Compound & Symmetry & Functional & Remark & Result \\
\hline
AsHfRh & Pnma, orthorhombic & r²SCAN+SOC & doubtful: it includes the strain energy of another functional's geometry & E_f -1.1 eV atom⁻¹ \\
In₅MgNi₆ & C2/m, monoclinic & DFT-r2SCAN & - & D(E) averaged from about 0.4 eV below to about 0.4 eV above E_F 0.521 states/eV per atom \\